{"formula": "α-quartz SiO2", "case": "germanium replacing silicon neighboring a potassium interstitial, charge 0, spin 1/2, about C1 symmetry, nucleus: Si with 4 O at 1.60 to 1.65 Å, 3.3 Å from the atom with the most spin", "xc": "PBEsol on HSE06 geometries", "remark": "this charge is never the stable one", "net unpaired spin inside the atomic Voronoi polyhedron [electrons]": 0.005}
{"formula": "atomic F adsorbed on Ru/Si-terminated CsCl-type RuSi(110) precovered with 10.3 F per nm²", "case": "0.97 nm² of surface per periodic cell", "xc": "rev-vdW-DF2", "remark": "this method missed its lab check on clean surfaces; the surface itself rearranges; the layer rearranges into a lower form than its reference; an adsorbed state may be short-lived; the search may have missed a lower arrangement of the layer; may include a further rebuilding of the surface; the layer is metastable", "energy of adsorption (negative = exothermic) [eV]": -4.31, "weakening of adsorption relative to the clean surface (positive if weaker) [eV]": 0.40}
{"formula": "HfSiO4", "sg": "I4_1/amd", "case": "bismuth replacing hafnium, in the q = -1 charge state", "xc": "r2SCAN", "O Bader charge averaged over 4 atoms located 2.3 Å from the center of the defect [e]": -1.48, "O Bader charge averaged over 4 atoms located 2.4 Å from the center of the defect [e]": -1.49, "Si Bader charge averaged over 2 atoms located 3.0 Å from the center of the defect [e]": 3.19, "Hf Bader charge averaged over 4 atoms located 3.6 Å from the center of the defect [e]": 2.73, "Bader charge on a single Si atom at 3.7 Å from the defect centre [e]": 3.19}
{"formula": "non-crystalline In-Ga oxide of metal composition In:Ga = 1:5", "case": "Ga atom (bonded to 5 O; 3.68 Å from the defect) at an O vacancy holding one H (charge -1; as H on metal; the missing O was bonded to 3 Ga; nearest metals Ga at 1.8 Å, Ga at 1.8 Å, Ga at 2.0 Å, Ga at 3.3 Å and Ga at 3.6 Å)", "xc": "r2SCAN", "remark": "not checked against measurements; a learned potential made the glass; metals trap two of the electrons, and in HSE06 such forms are almost never as stable as charge +1; without the cell's charged background, about 0.2 eV higher per unit of positive charge; with the core hole its sign may differ", "initial-state chemical shift of the Ga 1s binding energy from its mean in the defect-free film [eV]": 0.26, "Ga 1s binding energy shift in the initial-state approximation, relative to the same atom without the defect [eV]": -0.15}
{"formula": "reaction Zn(C2H5)2* → Zn(C2H5)* + C2H5* on Ir(111) precovered with 2.5 Me-amd per nm²", "case": "1.61 nm² cell, Me-amd: N,N'-dimethylacetamidinate", "xc": "rev-vdW-DF2", "remark": "this method missed its lab check on clean surfaces' barriers; an adsorbed state may be short-lived; the saddle is mainly another motion than the bond's breaking", "barrier height from the adsorbed reactant to the transition state [eV]": 0.05}
{"formula": "cubic Y2O3", "sg": "Ia-3", "case": "aluminum replacing yttrium neighboring aluminum replacing yttrium, charge +1, spin 1/2, on the Y site with 6 O at a mean 2.28 Å and the Y site with 6 O at a mean 2.28 Å, about C1 symmetry, nucleus: Y with 6 O at 2.22 to 2.38 Å, 4.68 Å from the atom with the most spin", "xc": "PBEsol on HSE06 geometries", "remark": "a lower, rearranged state exists", "net unpaired spin inside the atomic Voronoi polyhedron [electrons]": 0.005}
{"formula": "corundum (Al2O3)", "case": "lanthanum replacing aluminum neighboring silicon replacing aluminum, defect charge 0, electron spin 1/2, point symmetry ~C1", "xc": "DD-PBE0 on HSE06 geometries", "remark": "this charge is never the stable one", "integrated spin density summed over all Al sites [electrons]": 0.03, "integrated spin density summed over all La sites [electrons]": 0.03, "integrated spin density summed over all O sites [electrons]": 0.43, "integrated spin density summed over all Si sites [electrons]": 0.51}
{"formula": "non-crystalline In-Ga oxide of metal composition In:Ga = 1:1", "case": "O atom (bonded to 3 Ga; 2.44 Å from the defect) at an O vacancy (charge +2; the missing O was bonded to 1 In and 3 Ga; nearest metals Ga at 2.2 Å, Ga at 2.3 Å, Ga at 2.3 Å, In at 2.7 Å and Ga at 3.0 Å)", "xc": "r2SCAN", "remark": "such values missed their lab check; a learned potential made the glass", "C_Q (e²qQ/h) of ¹⁷O [MHz]": 6.54, "asymmetry parameter η of the electric field gradient tensor": 0.07}
{"formula": "Nb3Al", "sg": "Pm-3n", "case": "suspended (100)-oriented film, 0.46 nm in thickness,, slab of 3 atomic layers ending in aluminum/niobium planes on both sides", "xc": "r2SCAN", "remark": "magnetic here, unlike the bulk, perhaps spuriously; functionals differ widely on its moments", "electronic density of states at the Fermi energy, N(EF) [states/(eV atom)]": 0.732}
{"formula": "reaction Ru(CH2CHCH2)2(cod)* → Ru(cyclo[CCH2CH2CHCHCH2CH2CH])(CH2CHCH2)2* + H* on Ru(0001) precovered with 7.5 O per nm²", "case": "1.59 nm² cell, cod: 1,5-cyclooctadiene", "xc": "harmonic transition-state theory on RPBE//rev-vdW-DF2", "remark": "the barrier may be too high, as the path starts above the reactants' lowest state; may be too fast, as any rise to the separated fragments isn't counted; the reactant is unbound in this method, so this means little", "log10 k_fwd (s⁻¹) at 200 °C": -6.2, "log10 k_fwd (s⁻¹) at 300 °C": -2.9, "log10 k_fwd (s⁻¹) at 400 °C": -0.6}
{"formula": "non-crystalline In-Zn oxide of metal composition In:Zn = 1:2", "case": "hydroxyl's O at interstitial H (charge -1; with two electrons trapped on metals)", "xc": "HSE06 ΔSCF on r2SCAN geometries", "remark": "a learned potential made the glass; without the cell's charged background, about 0.2 eV higher per unit of positive charge; most sites may ionize in a larger cell; most sites include a lasting rearrangement of the glass; most sites are probably less stable than at charge +1", "mean O 1s core-level binding-energy shift over 29 sites (relative to the O mean in the defect-free film) [eV]": 1.30, "O 1s core-level binding energy shift relative to the O average in the defect-free film (minimum over 29 sites) [eV]": 0.52, "O 1s binding energy minus its mean over O atoms in the defect-free film, highest of 29 sites [eV]": 2.12, "average O 1s binding energy of the 5 sites bonded to 2 In and 1 Zn minus the average for O in the defect-free film [eV]": 1.11, "average O 1s binding energy of the 4 sites bonded to 1 In and 1 Zn minus the average for O in the defect-free film [eV]": 1.06, "average O 1s binding energy of the 8 sites bonded to 1 In and 2 Zn minus the average for O in the defect-free film [eV]": 1.43}
{"formula": "ferroelectric orthorhombic Hf0.5Zr0.5O2 (space group Pca21) with 1.56% of the anion sites occupied by Se", "case": "stress-free, one SQS (Hf16Zr16O63Se), homogeneous switching, polar layers become spacers and spacers become polar", "xc": "r2SCAN+rVV10", "remark": "not checked against measurements", "reaction energy of polarization switching, E_final − E_initial, without dopant rearrangement [meV per formula unit]": 28.5, "spontaneous polarization Ps (half the switched charge along c) [μC/cm²]": 50.4}
{"formula": "YAG (Y3Al5O12)", "sg": "Ia-3d", "case": "Pd on Y's site, with the pure elements as reservoirs", "xc": "rev-vdW-DF2 with HSE06 band edges", "remark": "not checked against measurements", "midgap formation energy [eV]": 10.16, "ground-state defect charge for EF − EV = Eg/2 [e]": -1}
{"formula": "single interstitial In atom in a-HfO2", "case": "q = +3 e, Fermi level in mid-gap, arithmetic mean over the global-minimum sites of the cells", "xc": "PBEsol on r2SCAN geometries", "remark": "not checked against measurements; a learned potential made the glass; the glass settled further in some cells", "E_sol vs. bulk In [eV]": 0.61, "E_sol (ref. free In atom) [eV]": -2.11}
{"formula": "interstitial H in amorphous In-Hf oxide (In:Hf = 5:1)", "case": "charge +1, as a hydroxyl whose O is bonded to In at 2.21 Å, In at 2.28 Å, In at 2.36 Å, with the next O 2.04 Å from H", "xc": "r2SCAN", "remark": "a learned potential made the glass; this method's wavenumbers just missed their lab check", "harmonic O-H stretching frequency [1/cm]": 3632, "length of the O–H bond [angstrom]": 0.972, "Bader charge of the hydrogen atom [e]": 0.58}
{"formula": "an O vacancy with added N near the interface of SiO2 on Si(001) (model 3)", "case": "0.3 Å into the Si from interface 1", "xc": "r2SCAN", "remark": "one site in one model; shallow levels aren't counted; includes a wider rearrangement of the stack; its depth differs with its charge", "q(EF = E_VBM), Si [e]": 1, "stable charge state at the Si CBM [e]": -1}
{"formula": "an SnS-type monolayer of SnGeSeTe (Ge and Te above, Sn and Se below)", "case": "uniform polarization reversal at fixed lattice, s is the path length over all atoms", "xc": "r2SCAN+rVV10", "remark": "not checked against measurements", "metal-atom polar displacement along the armchair axis (s = 0.09 Å) [angstrom]": 0.31, "metal-atom polar displacement along the armchair axis (s = 0.18 Å) [angstrom]": 0.25, "metal-atom polar displacement along the armchair axis (s = 0.29 Å) [angstrom]": 0.18, "metal-atom polar displacement along the armchair axis (s = 0.36 Å) [angstrom]": 0.11, "metal-atom polar displacement along the armchair axis (s = 0.48 Å) [angstrom]": 0.00}
{"formula": "Hf-for-W substitution in amorphous W36Si14N50", "case": "site-averaged", "xc": "RPBE on r2SCAN geometries", "remark": "not checked against measurements; a learned potential made the glass", "substitution energy relative to bulk Hf and bulk W [eV]": -2.07}
{"formula": "pristine RuO2(110)", "case": "ordered monolayer of the carboxylic acid C9H18O2 (R-COOH → RCOO* + H*, R = octyl, H* on a surface anion), 5.1 molecules/nm², 2 per cell", "xc": "optB88-vdW on rev-vdW-DF2 geometries", "remark": "this kind of calculation missed its lab check; r2SCAN+rVV10's magnetism here may be an artefact; such changes were mostly too negative; noisy by about 0.05 eV; not every molecule is bonded to the surface; protons moved, so the layer isn't quite the equation's product; without spin, though the layer may be magnetic", "ΔWF upon coating [eV]": -1.27}
{"formula": "Ru solute at a symmetric Σ11 (113)/[1-10] tilt boundary in BCC Mo", "case": "replacing Mo, 3.04 solute atoms per nm²", "xc": "r2SCAN + Landauer transport", "remark": "this method missed its lab check on pure metals' clean boundaries; may not be converged", "added area-specific resistance vs. the undoped boundary [fΩ m²]": 0.113, "area-specific resistance [fΩ m²]": 0.971, "mean electron reflection probability [%]": 54.2, "Landauer conductance per unit area [×10¹⁵ S/m²]": 0.5588}
{"formula": "monoclinic HfO2", "sg": "P21/c", "case": "N on O's site next to a vacancy of O, on the O site with 3 Hf neighbours at a mean 2.08 Å and the O site with 3 Hf neighbours at a mean 2.08 Å, net spin 1 μB at charge +2 and 0 μB at charge +1, in a metastable form at charge +1", "xc": "r2SCAN", "remark": "one charge is never the lowest (negative U); the host also self-traps holes; from an extrapolated curve; such barriers missed their lab check, and real ones can be far lower", "classical h⁺ capture barrier (CCD curve crossing, q_initial = +1) [eV]": 0.00}
{"formula": "Si", "case": "gold substitutional neighboring a germanium substitutional, total magnetic moment 2 μB for q = +1 and 3 μB for q = 0", "xc": "HISS", "remark": "the spin is unsure; this method missed its lab check", "trap level Et − Ev (+/0) [eV]": 0.31, "donor ionization energy (+/0) [eV]": 1.11}
{"formula": "Cu(CH3N(CH3)CH2C(CH3)O) adsorbed on Al/Cu-terminated η2-CuAl(001) (axes b < c < a)", "xc": "rev-vdW-DF2", "q_ads (Bader) [e]": -1.67, "work function change upon adsorption at one adsorbate per 1.23 nm² [eV]": -0.57, "largest harmonic frequency of the adsorbed species [1/cm]": 3054}
{"formula": "2H-MoSe2:Hf (P63/mmc, [Hf] = 6.7×10²⁰ cm⁻³, 4.17% of Mo sites)", "case": "bulk layered host at its undoped r2SCAN+rVV10 lattice constants, regularly spaced neutral dopants, without spin-orbit effects", "xc": "HSE06 on r2SCAN+rVV10 geometries", "remark": "not checked against measurements; its carriers are neither clearly free nor bound", "energy shift of the bottom of the conduction band on doping, with the cores of the host atoms lined up [eV]": 0.047, "conduction-band-edge spectral weight after doping [%]": 96, "Hf share of the CB edge [%]": 0.3}